compound & symmetry & method & mean free-carrier plasma frequency ω$_{pl}$ [eV] \\
\hline
Ca3OsN3 & Cmcm & r²SCAN, from the Fermi surface & 0.82 \\
LiAg$_{2}$Ge & Fm$\bar{3}$m & r²SCAN, from the Fermi surface & 6.81 \\
Nb$_{2}$O$_{3}$F$_{3}$ & R$\bar{3}$m & r²SCAN, from the Fermi surface & 3.43 \\
InSn$_{2}$Bi & Pmmn & r²SCAN+rVV10, from the Fermi surface & 7.29 \\
Ge$_{5}$AsTe$_{4}$ & I4/mmm & r²SCAN+rVV10, from the Fermi surface & 4.74 \\
Ba3SrCa3 & R3 & r²SCAN, from the Fermi surface & 0.76 \\
In3SnO6 & Ia-3 & r²SCAN, from the Fermi surface & 3.10 \\
MgHfZr & I4mm & r²SCAN, from the Fermi surface & 3.13 \\
Zr5Te3I & Cm & r²SCAN, from the Fermi surface & 2.29 \\
Ga4GeAs3 & P-43m & r²SCAN, from the Fermi surface & 3.90 \\
Li$_{2}$BaBiF$_{6}$ & Fm$\bar{3}$m & r²SCAN, from the Fermi surface & 2.31 \\
Bi$_{3}$Po$_{2}$Te$_{2}$ & R$\bar{3}$m & r²SCAN+D4, from the Fermi surface & 4.17 \\
NbNi$_{4}$P$_{16}$ & C2/c & r²SCAN+rVV10, from the Fermi surface & 1.66 \\
MgWC2 & R-3m & r²SCAN, from the Fermi surface & 4.12 \\
Ag3Sn & Fm-3m & r²SCAN, from the Fermi surface & 6.71 \\
CsNi$_{2}$P$_{2}$ & C2/m & r²SCAN, from the Fermi surface & 3.21 \\